## AlRhIrO6 (P-31c, #163)
r²SCAN results
E_f: -1.48 eV/atom

## Hf2Sn (Pnma)
r²SCAN results
E_f: -0.36 eV/atom

## Ba3Ag2Au (Cmmm, #65)
r²SCAN results
E_f: -0.41 eV/atom

## Ca2Pd3O8 (C2/m)
r²SCAN results
E_f: -1.43 eV/atom

## Au2GeTe (R-3m, #166)
r²SCAN results
E_f: 0.08 eV/atom

## CsBiZnF6 (P-31c, #163)
r²SCAN results
E_f: -2.65 eV/atom

## CuInHfSe2S (Cmcm)
r²SCAN results
E_f: -1.00 eV/atom

## CsSrScF6 (Imma)
r²SCAN results
E_f: -3.97 eV/atom

## V2RuN (P63/mmc, #194)
r²SCAN results
E_f: -0.80 eV/atom

## Rb2NaAsO4 (P21/m, #11)
r²SCAN results
E_f: -1.88 eV/atom

## CuCo2Fe3(PO4)6 (R3, #146)
r²SCAN+U results
E_f: -1.97 eV/atom

## Ce5AcN6 (C2/m, #12)
r²SCAN results
E_f: -1.61 eV/atom